First-principles data

When ordered Cd0.5Zn0.5SnO3 in R3, rhombohedral (at the lattice parameters of CoZnSn2O6) is calculated with BEEF-vdW, the calculated smallest direct gap is 1.577 eV.